Computed values

[r²SCAN] InGaZnO4:Ta (R3m, 25% substitution on the Ga site, [Ta] = 3.1×10²¹ cm⁻³), crystal with Ga and Zn in separate layers, periodic array of neutral dopants, at the undoped r2SCAN lattice, no spin-orbit coupling (remark: not checked against measurements; dopant states pin the Fermi level, so the carrier count is an estimate): mean energy of the lowest minority-spin Ta d level in the conduction band (above the valence band edge) = 4.55 eV, bottom of the lowest minority-spin Ta d level in the conduction band (above the valence band edge) = 4.40 eV, top of the lowest minority-spin Ta d level in the conduction band (above the valence band edge) = 4.70 eV, filling of the lowest minority-spin Ta d level in the conduction band = 0.0 %, share on Ta of the lowest minority-spin Ta d level in the conduction band = 54 %